Calculations on scandium rhodium germanide (Sc₂Rh₃Ge₅) in Cmc2₁ with r2SCAN yield a cell volume per atom of 16 Å3/atom.
Calculations on titanium beryllium germanide (Ti₆BeGe₂) in P6̄2m with r2SCAN yield a ρ of 5.22 g/cc and a total DOS at the Fermi energy of 0.99 per eV per atom.